monoclinic intermetallic Mo<sub>3</sub>Al<sub>8</sub> (C2/m), (100) surface, t<sub>film</sub> = 4.5 Å
functional: hybrid DFT (HSE06)
E<sub>vac</sub> − E<sub>F</sub>: 3.95 eV

La2NiAu2 (C2/m), (010) surface, 4.0 Å film
functional: DFT (r2SCAN)
E<sub>vac</sub> − E<sub>F</sub>: 2.50 eV

rhombohedral intermetallic HfTa<sub>2</sub>Nb<sub>2</sub> (R-3m), (0001) surface, t<sub>film</sub> = 9.5 Å
functional: hybrid DFT (HSE06)
E<sub>vac</sub> − E<sub>F</sub>: 3.98 eV

AgCu2Al2 (P4/mbm), (101) surface, 10.3 Å film
functional: DFT (PBEsol)
E<sub>vac</sub> − E<sub>F</sub>: 4.60 eV

hexagonal strontium palladium copper arsenide (Sr<sub>2</sub>PdCuAs<sub>2</sub>) (P-6m2), (11-20) surface, t<sub>film</sub> = 8.4 Å
functional: r2SCAN+rVV10
E<sub>vac</sub> − E<sub>F</sub>: 3.76 eV

cubic intermetallic MgRuNiAl (F-43m), (110) surface, t<sub>film</sub> = 12.6 Å
functional: optB88-vdW
E<sub>vac</sub> − E<sub>F</sub>: 4.22 eV

tetragonal intermetallic Ti<sub>2</sub>Rh (I4/mmm), (110) surface, t<sub>film</sub> = 4.3 Å
functional: vdW-DF-cx
E<sub>vac</sub> − E<sub>F</sub>: 3.81 eV

orthorhombic intermetallic TiMo<sub>3</sub> (Cmmm), (010) surface, t<sub>film</sub> = 9.0 Å
functional: HSEsol
E<sub>vac</sub> − E<sub>F</sub>: 4.73 eV